Si2H6 adsorbed on Si-terminated PtSi(011) (axes b < a < c) precovered with 3.8 CH2CHCH2 per nm², supercell area of 1.58 nm²
functional: r2SCAN+rVV10//rev-vdW-DF2
remark: the same calculation in rev-vdW-DF2 missed its lab check on clean surfaces
ΔE_ads (negative for stable adsorption): -0.38 eV
adsorption energy difference from the bare surface (positive if weaker): -0.01 eV

NH3 adsorbed on the Mo(110) surface with 1.7 preadsorbed acetylacetonate ligands per nm², 1.75 nm² cell, acac: acetylacetonate
functional: rev-vdW-DF2
remark: this method missed its lab check on clean surfaces; the search may have missed a lower arrangement of the layer
ΔE_ads (negative for stable adsorption): -0.99 eV

atomic Cl on Si-terminated NiSi2(111) with 5.2 Cl per nm² preadsorbed, supercell area of 1.15 nm²
functional: RPBE//rev-vdW-DF2
remark: the same calculation in rev-vdW-DF2 missed its lab check on clean surfaces
ΔE_ads (negative for stable adsorption): -2.88 eV
adsorption energy difference from the bare surface (positive if weaker): 0.34 eV

Ru(acac)2(CO)2 adsorbed on Ru(0001) precovered with 15.7 Zn per nm², 1.59 nm² cell, acac: acetylacetonate
functional: optB88-vdW//rev-vdW-DF2
remark: the same calculation in rev-vdW-DF2 missed its lab check on clean surfaces
ΔE_ads (negative for stable adsorption): -0.68 eV